r2SCAN on r2SCAN+rVV10 geometries predicts that a surface W atom (bonded to 10 W, and to Cl of the adsorbate; level with the adsorbate-free surface's top heavy atom; one of 8 alike) beside reacted SnCl4 (split into Sn (on W) and 4 × Cl (on W)) on clean W(110) surface (coverage 0.88 × 10¹⁴ cm⁻²) (remark: other products may be lower) has a net Bader charge of the tungsten atom in the ground state of 0.23 e, a final-state Bader charge of W, including the core-hole charge of -0.34 e and an initial-state ΔBE(W 4f7/2) range across like atoms (max − min) of 0.15 eV.